Calculated properties

Calculations on Zn at the coherent interface of Ir(111) with Ru(0001) (substituting for Ir 3.3 Å from the interface plane, one solute atom per 0.77 nm², matched at 1:1 surface cells, rotated by 0°, Ru strained by 0.5% and 0.5%) with r2SCAN meta-GGA (remark: not checked against measurements; an idealized interface, with no sites tried inside the Ru) yield a segregation energy from a substitutional site in bulk Ir (negative if bound) of -0.01 eV.
With r2SCAN on HSE06 geometries, we obtain for Tc replacing Ga in ZnGaInO4 in P2/m (Ga and Zn ordered in rows, charge 0, spin 2, about Cs symmetry, nucleus: O with 1 Ga at 1.84 Å, 1 Zn at 1.99 Å and 1 Tc at 2.03 Å, 2.03 Å from the atom with the most spin, mean of 2 alike) (remark: in a test radical the isotropic part was over 25% off the all-electron value) an isotropic ¹⁷O hyperfine coupling a of -13.1 MHz and an axial ¹⁷O hyperfine coupling b (A∥ = a + 2b) of 1.13 MHz.
With PBEsol on HSE06 geometries, we obtain for Ir$_{Ga}$ in beta-gallium oxide (charge +2, spin 1, on the Ga site with 6 O at a mean 2.00 Å, about Cs symmetry, nucleus: Ga with 4 O at 1.82 to 1.90 Å, 3.41 Å from the atom with the most spin, mean of 2 alike) (remark: the isotropic part lacks core polarization) an isotropic ⁶⁹Ga hyperfine coupling a of -6.95 MHz and an axial ⁶⁹Ga hyperfine coupling b (A∥ = a + 2b) of 0.97 MHz.
With ωB97M-V//ωB97X-D3(BJ), we obtain for the gas-phase ligand exchange SiCl(CH3)3 + SiCl(CH3)3 → SiCl2(CH3)2 + Si(CH3)4 (remark: not checked against measurements) a reaction enthalpy at 298 K of 14.3 kJ/mol, a Gibbs energy of reaction at 100 °C and 1 bar of 18.2 kJ/mol, a Gibbs energy of reaction at 200 °C and 1 bar of 19.2 kJ/mol, a Gibbs energy of reaction at 300 °C and 1 bar of 20.2 kJ/mol and a Gibbs energy of reaction at 400 °C and 1 bar of 21.2 kJ/mol.
With r2SCAN+rVV10, we obtain for the band of the rock of CH3 bonded to N (the higher in wavenumber of 2 such; one mode per cell) at the reacting site after the step SiMe3(NMe2) → SiMe3* + NMe2* on clean InAs(110) (1.6 nm² surface cell) (remark: not checked against measurements; the product may have lower forms) an infrared intensity (per cell, field normal to the surface) of 0.0 km/mol.
With r2SCAN on HSE06 geometries, we obtain for S on O's site next to Sc on Hf's site in monoclinic HfO2 in P21/c (charge 0, spin 1/2, on the O site with 3 Hf at a mean 2.08 Å, about C1 symmetry, nucleus: Hf with 6 O at 2.04 to 2.21 Å and 1 S at 2.85 Å, 2.85 Å from the atom with the most spin) (remark: this charge is never the stable one) a net spin on the atom (in its Voronoi cell) of 0.024 electrons.
With r2SCAN on r2SCAN+rVV10 geometries, we obtain for reacted HfCl4 (turned into Cl4FHf (with F from the slab, on F and Ga)) on GaN(10-10), with one F on each top Ga and one H on each top N (surface coverage 1.01 nm⁻²) (remark: other products may be lower) a shift of the vacuum level by the adsorbate (relative to the adsorbate-free surface) of 0.75 eV.
With LAK on r2SCAN geometries, we obtain for an O atom (bonded to 4 Zn; 3.25 Å from the defect) at an O vacancy (charge 0; the missing O was bonded to 4 Zn; nearest metals Zn at 1.6 Å, Zn at 1.7 Å, Zn at 1.7 Å, Zn at 2.0 Å and Zn at 3.1 Å) in amorphous Ga-Zn oxide (Ga:Zn = 1:5) (remark: such values missed their lab check; a learned potential made the glass) a quadrupole coupling C_Q of ¹⁷O of 2.49 MHz.
With LAK on r2SCAN geometries, we obtain for an In atom (bonded to 5 O; to 6 O without the defect; 3.47 Å from the defect) at interstitial H (charge +1; as a hydroxyl; nearest metals Ga at 2.4 Å, In at 2.6 Å, Zn at 2.9 Å, In at 3.1 Å and In at 3.2 Å) in amorphous In-Ga-Zn-O (In:Ga:Zn = 5:1:6) (remark: such values missed their lab check, which had only other elements; a learned potential made the glass) a quadrupole coupling C_Q of ¹¹⁵In of 185 MHz.
Calculations on cyclo[C(CH$_{2}$CH$_{3}$)(SiCl$_{2}$)CHCHCHCH](ads) → cyclo[C(CH$_{2}$CH$_{3}$)(SiCl)CHCHCHCH](ads) + Cl(ads) on Ni/Si-terminated NiSi(010), axes ordered b < a < c with harmonic transition-state theory on RPBE//rev-vdW-DF2 (remark: the saddle has no imaginary mode on a rigid slab; may include a sideways shift of the top layer, which this method favours) yield a log10 of the forward rate constant in s⁻¹ (200 °C) of 7.9, a log10 of the forward rate constant in s⁻¹ (300 °C) of 8.7, a log10 of the forward rate constant in s⁻¹ (400 °C) of 9.3 and a log10 of the backward rate constant in s⁻¹ (300 °C, per site at unit coverages) of 7.2.
Calculations on Nb$_{Zr}$ in baddeleyite (zirconia) (charge 0, spin 1/2, about C1 symmetry, nucleus: Nb with 7 O at 2.00 to 2.27 Å, part of the defect and with the most spin) with HSE06 hybrid DFT (remark: transition-metal guests' couplings missed their lab check; much of the isotropic part may be the PAW potential's error; the PAW potential put a test molecule's isotropic part far off; the orbital term is left out, and may be large) yield a principal ⁹³Nb hyperfine value (smallest in size) of -24.2 MHz, a principal ⁹³Nb hyperfine value (middle in size) of -346 MHz, a principal ⁹³Nb hyperfine value (largest in size) of -374 MHz and a core-polarization part of the isotropic ⁹³Nb hyperfine coupling of -49.4 MHz.
With LAK on r2SCAN geometries, we obtain for a Ga atom (neighbours O at 1.83, 1.84 and 1.91 Å; H at 1.55 Å; nearest metal Ga at 2.98 Å; 1.55 Å from the defect) at interstitial H (charge -1; as H on metal; nearest metals Ga at 1.6 Å, Zn at 2.2 Å, Zn at 2.8 Å, Ga at 2.9 Å and Ga at 3.0 Å) in amorphous Ga-Zn-O with Ga:Zn = 5:1 (remark: such values missed their lab check; a learned potential made the glass; usually not the lowest form at this charge) a quadrupole coupling C_Q of ⁷¹Ga of -18.8 MHz and a field-gradient asymmetry η of 0.78.
With harmonic transition-state theory on RPBE//rev-vdW-DF2, we obtain for the dissociation of Mo(NH$_{3}$)(CO)$_{6}$* into Mo(NH$_{3}$)(CO)$_{5}$* and CO* on Mo/N-terminated β-Mo$_{2}$N(001) (remark: the path may rise further; only an estimate, as no saddle converged) a log10 of the forward rate constant in s⁻¹ (200 °C) of 12.3, a log10 of the forward rate constant in s⁻¹ (300 °C) of 12.3, a log10 of the forward rate constant in s⁻¹ (400 °C) of 12.3 and a log10 of the backward rate constant in s⁻¹ (300 °C, per site at unit coverages) of -10.1.
Calculations on OCHC(C)CHO(a) → CCCHO(a) + HCO(a) on the iridium (100) surface with harmonic transition-state theory on RPBE//rev-vdW-DF2 yield a log10 of the forward rate constant in s⁻¹ (200 °C) of 0.0, a log10 of the forward rate constant in s⁻¹ (300 °C) of 2.2, a log10 of the forward rate constant in s⁻¹ (400 °C) of 3.7 and a log10 of the backward rate constant in s⁻¹ (300 °C, per site at unit coverages) of 4.3.
With HSE06 hybrid DFT, we obtain for an O vacancy near the interface of amorphous La2O3 on amorphous SiO2 (1.2 Å into the amorphous SiO2 from interface 1, total charge 0, reaction: Si-Si + H2O → Si-OH + H-Si) (remark: one path at one site in one model; not checked against measurements) an energy of the final state relative to the neutral site alone and H2O in the gas of -1.48 eV.
With PBE0-D3(BJ)//ωB97X-D3(BJ), we obtain for the gas-phase abstraction Co(Me-amd)2 + CH3 → Co(CH3NC(CH2)NCH3)(Me-amd) + CH4 (Me-amd: N,N'-dimethylacetamidinate) (remark: the same calculation in ωB97M-V missed its lab check on transition metals' reaction enthalpies; a ground state's spin is unsure) a reaction enthalpy at 298 K of -31.7 kJ/mol.
Calculations on a C atom (bonded to 3 H and C; one of 2 alike) of intact adsorbed HNEt2 on bare Ru(0001) surface (surface coverage 0.99 nm⁻²) with RPBE ΔSCF on r2SCAN+rVV10 geometries (remark: its lab check passed, but had no case like this) yield a core-level C 1s binding energy (from the Fermi level, calibrated to one measured line) of 284.71 eV.
Calculations on vacancy-assisted Ge migration in tetragonal Ru$_{2}$Al$_{3}$ in I4/mmm (substitutional on the Al site, paired with V_Al) with RPBE on r2SCAN geometries (remark: the same calculation in r2SCAN missed its lab check; an upper bound) yield an activation energy of diffusion at a fixed vacancy concentration of 0.73 eV.
With optB86b-vdW on r2SCAN geometries, we obtain for vacancy-assisted Mn migration in hexagonal Ti$_{2}$AlN in P6$_{3}$/mmc (substitutional on the Al site, paired with V_Al) a magnetic moment of Mn (at the transition state) of 3.14 μB.
Calculations on the reaction Si-H + HCl → Si-Cl + H2 of one molecule with one Si-H bond in hydrogenated amorphous silicon, with 10% H (modelled as H12Si108) (at one 1.5 Å bond picked as typical, with the attacked Si bonded to H at 1.50, Si at 2.33, Si at 2.35 and Si at 2.48 Å, and the leaving H to 1 Si) with r2SCAN+rVV10 (remark: not checked against measurements; a learned potential made the glass; some cells of the glass have a lower form) yield an energy of the molecule beside the bond before it reacts (relative to the free gas and the empty glass) of 0.78 eV.
Calculations on N occupying the oxygen site in amorphous 4:1:1 In-Ga-Zn oxide (O site originally coordinated by three In atoms at 2.04, 2.09 and 2.12 Å) with r2SCAN meta-GGA (remark: a learned potential made the glass; not checked against measurements, and a related check on crystals missed; one site in one model) yield a transition level above valence band (+1/-1) of 1.22 eV.
Calculations on strontium-doped HfO$_{2}$ in the polar Pca2_1 phase, Sr on 6.25% of cation sites with compensating V_O on 3.12% of O sites ((001) layer under equibiaxial strain of -2%, one Hf$_{30}$Sr$_{2}$O$_{62}$ special quasi-random cell, domain-wall-free switching with interchange of spacer and polar sublayers) with DFT (PBEsol) (remark: not checked against measurements) yield a switching barrier of 78.0 meV per formula unit, an energy of the reversed state relative to the start, with the dopants left in place of 65.6 meV per formula unit and a spontaneous polarization (half the charge switched along c) of 52.1 μC/cm².
Calculations on a Ga atom (bonded to 4 O at 1.81 to 1.87 Å) (the lower in coupling of 2 such) in amorphous In-Ga-Zn-O (In:Ga:Zn = 2:3:1) (quenched structure 4, no defects) with r2SCAN meta-GGA (remark: such values missed their lab check; a learned potential made the glass) yield a quadrupole coupling C_Q of ⁷¹Ga of -16.0 MHz and a field-gradient asymmetry η of 0.59.
Calculations on the gas-phase dissociative electron attachment e⁻ + BMe2(NC4H8) → BMe(NC4H8) + CH3⁻ (ligand: pyrrolidino) with CCSD(T)//ωB97X-D3(BJ) (remark: not checked against measurements) yield a thermochemical threshold energy at 0 K of 4.34 eV.